At the scalar-relativistic r2SCAN level, a pair of neutral Mg and Tl atoms in vacuum (putative electronic ground state) shows a HOMO energy at 2 Å of -4.01 eV, a HOMO energy at 2.2 Å of -3.78 eV, a HOMO energy at 2.4 Å of -3.58 eV, a HOMO energy at 2.6 Å of -3.41 eV and a HOMO energy at 2.8 Å of -3.27 eV.

At the binary-encounter-Bethe (BEB) theory on Hartree-Fock orbitals with an ωB97M-V threshold level, gaseous ZnEt2(AsH3) (name: (arsine)diethylzinc) (remark: not checked against measurements) shows a total ionization cross section at an incident electron energy of 10 eV of 0.353 Å², a total ionization cross section at an incident electron energy of 12 eV of 1.07 Å², a total ionization cross section at an incident electron energy of 15 eV of 3.08 Å², a total ionization cross section at an incident electron energy of 20 eV of 7.61 Å², a total ionization cross section at an incident electron energy of 30 eV of 13.8 Å² and a total ionization cross section at an incident electron energy of 50 eV of 18.6 Å².

At the r2SCAN+rVV10 level, a coherent epitaxial Ir film on Au(110) (remark: this method missed its lab check on wetting; two layers have merged into one denser, buckled layer) shows an energy per atom to add ML 3, referenced to strain-free bulk metal of 0.56 eV.

According to r2SCAN+rVV10 with HSE06 band edges, the In_Mo defect in 2H-MoSe2 (remark: this method missed its lab check on levels) has a zero-phonon transition energy for electron capture by the q = 0 defect of 0.87 eV, a Franck–Condon relaxation energy on electron trapping by the 0 charge state of 0.06 eV and a photoluminescence linewidth at 300 K for recombination of a conduction-band electron with the defect in charge state 0 of 0.13 eV.